DFT results

According to r²SCAN+rVV10, the F-terminated α-cristobalite SiO2(101) surface (4.9 F/nm²) after adsorption of 2.5 HF molecules per nm² (surface unit cell of 1.63 nm²) (remark: a rebuilt layer, which a real surface needn't reach) has a ΔE_vac vs. the unmodified surface (referenced to the potential deep in the slab) of 0.13 eV.